DFT results

compound  symmetry  theory  remark  heat of formation [eV per atom]
W6IrRh  Pm-3, #200  HSE06  -  0.1
SrPbCr2O8  I-4m2, #119  LAK  -  -2.2
Ag3AuZn  C2/c, #15  optPBE-vdW  doubtful: it includes the strain energy of another functional's geometry  -0.1
BaAgAuSiTe3Se  P1, #1  LDA  doubtful: it includes the strain energy of another functional's geometry  -0.5
AgHgS  Ima2, #46  TPSS  doubtful: it includes the strain energy of another functional's geometry  0.0
Rh4AuCd3  P4/mmm, #123  PET-OMat-S (machine-learned potential)  -  0.0
MgAl2GeO6  R3, #146  SevenNet-l3i5 (machine-learned potential)  -  -2.5
Nb3TeSe  Cmcm, #63  r2SCAN+D3(BJ)  -  -0.6